Simulation summary

Task: estimate the r2SCAN result for a Zn atom (bonded to 4 O; 3.50 Å from the defect) at interstitial H (charge +1; as a hydroxyl; nearest metals Zn at 2.5 Å, Zn at 2.6 Å, Zn at 2.6 Å, In at 2.7 Å and In at 3.2 Å) in low-density a-InGaZnO4 (ρ = 5.24 g/cm³) (remark: such values missed their lab check; a learned potential made the glass; includes a lasting rearrangement of the glass).
Answer: quadrupole coupling C_Q of ⁶⁷Zn 20.2 MHz and field-gradient asymmetry η 0.58